Simulation summary

Hafnium-site palladium (Pd_Hf) in baddeleyite-type HfO2 (charge +1, spin 1/2, about C1 symmetry, nucleus: Hf with 7 O at 2.03 to 2.33 Å, 2.33 Å from the atom with the most spin) was studied in HSE06, where its Voronoi spin population of the atom equals -0.009 electrons, its integrated p spin density inside the atomic PAW sphere equals -0.001 electrons and its Nd↑ − Nd↓ in the atom's PAW sphere equals -0.008 electrons.

Within DD-PBE0 on HSE06 geometries, the vacancy–magnesium complex (V_O–Mg_Ti) in rutile TiO2 [P4_2/mnm] (charge -1, spin 1/2, about C1 symmetry, nucleus: Ti with 6 O at 1.88 to 2.02 Å, 2.93 Å from the atom with the most spin) is found to have a Voronoi spin population of the atom of 0.081 electrons.

Tin-site cadmium (Cd_Sn) in cassiterite (SnO2) (charge 0, spin 1, about D2h symmetry, nucleus: Sn with 6 O at 2.06 Å, 7.07 Å from the atom with the most spin, mean of 2 alike) was studied in HSE06, where its Voronoi spin population of the atom equals 0.000 electrons, its l = 0 projected spin population in the atom's PAW sphere equals -0.001 electrons and its Nd↑ − Nd↓ in the atom's PAW sphere equals 0.003 electrons.

Within r2SCAN on HSE06 geometries, the hydrogen–tin complex (H_i–Sn_Ge) in zinc-blende Si0.5Ge0.5 (an ordered alloy, charge 0, spin 1/2, about C3v symmetry, nucleus: Ge with 4 Si at 2.40 Å, 4.04 Å from the atom with the most spin, mean of 3 alike) (remark: this charge is never the stable one; sensitive to the k-mesh) is found to have a Voronoi spin population of the atom of 0.022 electrons.

Substitutional hafnium (Hf_C) in cubic diamond (C) (charge -1, spin 1/2, about D2d symmetry, nucleus: C with 3 C at 1.49 Å and 1 Hf at 1.92 Å, 1.92 Å from the atom with the most spin, mean of 4 alike) was studied in r2SCAN on HSE06 geometries, where its Voronoi spin population of the atom equals 0.022 electrons.

Within DD-PBE0 on HSE06 geometries, a tungsten interstitial (W_i) in GaAs (charge +1, spin 1/2, about C3v symmetry, nucleus: Ga with 4 As at 2.37 to 2.48 Å and 1 W at 2.74 Å, 2.74 Å from the atom with the most spin) is found to have a Voronoi spin population of the atom of 0.023 electrons.

The chromium–indium complex (Cr_i–In_Si) in Si (charge +1, spin 2, about Cs symmetry, nucleus: Si with 3 Si at 2.34 to 2.37 Å, 1 In at 2.58 Å and 1 Cr at 2.85 Å, 2.85 Å from the atom with the most spin) was studied in HSE06, where its Voronoi spin population of the atom equals 0.047 electrons, its l = 0 projected spin population in the atom's PAW sphere equals 0.002 electrons, its integrated p spin density inside the atomic PAW sphere equals 0.011 electrons and its Nd↑ − Nd↓ in the atom's PAW sphere equals 0.002 electrons.

Silicon-site niobium (Nb_Si) in β-Si3N4 [P6_3/m] (charge 0, spin 1/2, about Cs symmetry, nucleus: Si with 4 N at 1.73 to 1.75 Å, 4.58 Å from the atom with the most spin) was studied in HSE06, where its Voronoi spin population of the atom equals 0.004 electrons, its l = 0 projected spin population in the atom's PAW sphere equals 0.001 electrons and its integrated p spin density inside the atomic PAW sphere equals 0.002 electrons.

The zirconium–germanium complex (Zr_Al–Ge_Al) in alpha-Al2O3 (charge -1, spin 1/2, about C3 symmetry, nucleus: O with 4 Al at 1.81 to 2.02 Å, 4.2 Å from the atom with the most spin, mean of 3 alike) was studied in r2SCAN on HSE06 geometries, where its Voronoi spin population of the atom equals 0.003 electrons.

The zinc–manganese complex (Zn_Ga–Mn_Ga) in GaN (charge 0, spin 3/2, about Cs symmetry, nucleus: Mn with 4 N at 1.81 to 1.94 Å, part of the defect and with the most spin) was studied in PBEsol on HSE06 geometries, where its Voronoi spin population of the atom equals 2.700 electrons.

The silicon–carbon complex (Si_Zr–C_O) in monoclinic ZrO2 [P2_1/c] (charge -1, spin 1/2, on the O site with 4 Zr at a mean 2.21 Å, about C1 symmetry, nucleus: Si with 3 O at 1.66 to 1.73 Å and 1 C at 1.86 Å, part of the defect, 1.86 Å from the atom with the most spin) was studied in PBEsol on HSE06 geometries (remark: this charge is never the stable one), where its Voronoi spin population of the atom equals 0.005 electrons.

Germanium-site cobalt (Co_Ge) in rutile GeO2 [P4_2/mnm] (charge 0, spin 1/2, about D2h symmetry, nucleus: Co with 6 O at 1.87 Å, part of the defect and with the most spin) was studied in r2SCAN on HSE06 geometries, where its Voronoi spin population of the atom equals 0.801 electrons.

Within r2SCAN on HSE06 geometries, silicon-site silver (Ag_Si) in 3C-SiC (3C polytype, charge -1, spin 1, about C3v symmetry, nucleus: Si with 4 C at 1.84 to 1.90 Å, 1.84 Å from the atom with the most spin, mean of 6 alike) is found to have a Voronoi spin population of the atom of 0.012 electrons.

The molybdenum–gallium complex (Mo_In–Ga_In) in bixbyite In2O3 [Ia-3] (charge +1, spin 1, on the In site with 6 O at a mean 2.18 Å and the In site with 6 O at a mean 2.19 Å, about C1 symmetry, nucleus: Mo with 6 O at 2.00 to 2.17 Å, part of the defect and with the most spin) was studied in PBEsol on HSE06 geometries (remark: not a gapped ground state in this method), where its Voronoi spin population of the atom equals 1.306 electrons.

Within DD-PBE0 on HSE06 geometries, the vacancy–bismuth complex (V_Ge–Bi_Ge) in Ge (at the measured lattice, charge 0, spin 1/2, about Cs symmetry, nucleus: Ge with 3 Ge at 2.46 to 2.49 Å, 3.59 Å from the atom with the most spin) (remark: probably depends on the cell's size; sensitive to the k-mesh) is found to have a Voronoi spin population of the atom of 0.001 electrons.

Within PBEsol on HSE06 geometries, Al on La's site next to N on O's site in hexagonal La2O3 [P-3m1] (charge +2, spin 1/2, on the O site with 4 La at a mean 2.39 Å, about C1 symmetry, nucleus: La with 7 O at 2.39 to 2.75 Å, 5.42 Å from the atom with the most spin) is found to have a Voronoi spin population of the atom of 0.002 electrons.

Nitrogen-site antimony (Sb_N) in AlN (charge -1, spin 1/2, about Cs symmetry, nucleus: Al with 4 N at 1.86 to 1.90 Å, 4.92 Å from the atom with the most spin, mean of 2 alike) was studied in PBEsol on HSE06 geometries, where its Voronoi spin population of the atom equals 0.012 electrons.

The vacancy–phosphorus complex (V_O–P_Si) in ZrSiO4 [I4_1/amd] (charge 0, spin 1/2, about Cs symmetry, nucleus: Zr with 7 O at 2.12 to 2.28 Å, 3.67 Å from the atom with the most spin) was studied in HSE06, where its Voronoi spin population of the atom equals 0.152 electrons, its l = 0 projected spin population in the atom's PAW sphere equals 0.013 electrons, its integrated p spin density inside the atomic PAW sphere equals 0.002 electrons, its Nd↑ − Nd↓ in the atom's PAW sphere equals 0.094 electrons and its Nf↑ − Nf↓ in the atom's PAW sphere equals 0.001 electrons.

The yttrium–fluorine complex (Y_Zr–F_O) in ordered Hf0.5Zr0.5O2 [Pc] (polar orthorhombic phase, Hf and Zr in alternate (001) planes, charge +1, spin 1/2, on the O site with 1 Hf and 2 Zr at a mean 2.11 Å, about C1 symmetry, nucleus: Y with 1 F at 2.20 Å and 6 O at 2.20 to 2.37 Å, part of the defect, 2.37 Å from the atom with the most spin) was studied in r2SCAN on HSE06 geometries (remark: a lower, rearranged state exists), where its Voronoi spin population of the atom equals -0.002 electrons.

Within DD-PBE0 on HSE06 geometries, gallium-site gold (Au_Ga) in GaP (charge +1, spin 3/2, about Td symmetry, nucleus: P with 3 Ga at 2.36 to 2.37 Å and 1 Au at 2.42 Å, 2.42 Å from the atom with the most spin, mean of 4 alike) (remark: the ground state is unsure) is found to have a Voronoi spin population of the atom of 0.310 electrons.

Within PBEsol on HSE06 geometries, the hydrogen–lanthanum complex (H_i–La_Hf) in HfSiO4 [I4_1/amd] (charge +1, spin 1/2, about C1 symmetry, nucleus: La with 8 O at 2.24 to 2.50 Å and 1 H at 2.64 Å, part of the defect, 4.79 Å from the atom with the most spin) (remark: the defect's images may have set the spin's place) is found to have a Voronoi spin population of the atom of 0.007 electrons.

Within PBEsol on HSE06 geometries, Ti on Ga's site next to a vacancy of Ga in β-Ga2O3 [C2/m] (charge +1, spin 1/2, on the Ga site with 4 O at a mean 1.84 Å and the Ga site with 4 O at a mean 1.84 Å, about C2 symmetry, nucleus: Ti with 6 O at 1.86 to 2.05 Å, part of the defect, 3.67 Å from the atom with the most spin) (remark: the ground state is unsure; may be spin-contaminated) is found to have a Voronoi spin population of the atom of 0.017 electrons.

Within PBEsol on HSE06 geometries, the zirconium–fluorine complex (Zr_Si–F_O) in quartz (SiO2) [P3_221] (charge 0, spin 1/2, about C1 symmetry, nucleus: Si with 4 O at 1.61 to 1.62 Å, 4.83 Å from the atom with the most spin) (remark: this charge is never the stable one) is found to have a Voronoi spin population of the atom of 0.011 electrons.